| Crystal | Symmetry | Theory | Result |
|---|---|---|---|
| cubic intermetallic Ta6FeIn | No. 200 | r²SCAN | compression modulus 185 GPa |
| orthorhombic intermetallic Sr2Zn2In3 | No. 63 | r²SCAN | unscreened Drude plasma frequency ħω_p 3.28 eV; minimum unscreened ħω_p over polarizations 2.70 eV; lowest plasmon energy 10.81 eV; LSPR quality factor −ε′/ε″ (λ = 633 nm) 0.11; opaque-surface solar absorptance α_sol 40 %; daylight transmittance of a 10 nm film 20 % |
| trigonal zirconium ruthenium iodide (ZrRuI6) | No. 157 | r²SCAN+rVV10 | average electron effective mass 1.70 m₀ |
| monoclinic AcSCl | No. 14 | r²SCAN+rVV10 shifted to the HSE06 gap | static index of refraction (electronic only) 2.03; ε∞ 4.11; index of refraction n for 589 nm light 2.09; long-wavelength birefringence 0.078; 589 nm birefringence 0.095; Abbe's number 24 |
| monoclinic intermetallic Y3Pd2Pt | No. 11 | r²SCAN | 400–700 nm absorption cross section per volume of a sphere in water in the small-particle limit 20 μm²/μm³; 700–1350 nm absorption cross section per volume of a sphere in water in the small-particle limit 7.1 μm²/μm³ |
| orthorhombic calcium osmium silicide (CaOs4Si2) | No. 65 | r²SCAN | ε2 at 3 eV excluding the intraband (Drude) term 29; ε2 at 5 eV excluding the intraband (Drude) term 12 |
| Cs8I4Cl3F | R-3m | r²SCAN+rVV10 | Vzz(Cl) 0.68 ×10²¹ V/m²; asymmetry parameter of the electric field gradient at Cl 1; magnitude of the Cl quadrupole coupling constant 1.34 MHz; highest Cl NQR frequency 0.773 MHz; Vzz(F) -0.26 ×10²¹ V/m²; asymmetry parameter of the electric field gradient at F 0.00 |
| hexagonal strontium indium phosphide (SrIn2P2) | No. 194 | r²SCAN+rVV10 | mean atoms-in-molecules (AIM) basin volume for Sr 18.8 Å³; mean atoms-in-molecules (AIM) basin volume for In 25.1 Å³; mean atoms-in-molecules (AIM) basin volume for P 30.6 Å³ |
| RuSbO4 | P2/c | r²SCAN | me* (DOS) 4.1 m₀; effective density of states in the conduction band at 300 K 2.1e+20 per cm³; splitting between the lowest CB and the next like-spin CB 0.06 eV; effective mass of holes 2.2 m₀; hole DOS mass mdh 3.5 m₀; VB effective density of states at 300 K 1.6e+20 per cm³ |
| CaCu4ZnGa2 | R-3m | r²SCAN | 400–700 nm absorption cross section per volume of a sphere in water in the small-particle limit 25 μm²/μm³; 700–1350 nm absorption cross section per volume of a sphere in water in the small-particle limit 2.2 μm²/μm³ |
| tetragonal intermetallic Hf4Zr5 | No. 139 | r²SCAN | E_form 0.08 eV per atom |
| triclinic C28H32B2N8O2S4U | No. 2 | r²SCAN+rVV10 | V/N 10.4 Å³/atom |